Q: What does RPBE on rescaled r2SCAN geometries give for N in an interstitial position in TiSi₂ (space group Fddd) (N₂ partial pressure of 1 bar, provided no compound precipitates) (remark: not checked against measurements)?
A: The common logarithm of the equilibrium N-to-host atom ratio in solid solution at 100 °C is -18.9, the common logarithm of the equilibrium N-to-host atom ratio in solid solution at 400 °C is -12.6 and the common logarithm of the equilibrium N-to-host atom ratio in solid solution at 800 °C is -9.6.

Task: estimate the DFT-r2SCAN result for the bound vacancy–nitrogen pair in Pd (space group Fm-3m) (equilibrium vacancies, 1 bar N₂, compound formation excluded) (remark: not checked against measurements; run without spin, though r2SCAN would give the crystal moments).
Answer: common logarithm of the equilibrium N-to-host atom ratio in solid solution at 100 °C -32.5, common logarithm of the equilibrium N-to-host atom ratio in solid solution at 400 °C -19.7 and common logarithm of the equilibrium N-to-host atom ratio in solid solution at 800 °C -13.6